First-principles data

formula, space group, system, theory, remark, drop in κ_lat at T = 300 K [%], defect-induced thermal resistivity at 300 K [m K/kW]
wurtzite aluminum nitride, P6_3mc, "iron at an interstitial site (Fe_i), charge +3, 1 unpaired electron, no free-carrier scattering, 1e20 defects/cm³, averaged over directions", PBEsol (partly with r2SCAN force constants) + T-matrix and Boltzmann transport, the same calculation in r2SCAN missed its lab check on dopants that give free carriers; the defect's scattering is probably a little low; leaves out scattering by the defect's spin or reorientation, 56, 4.1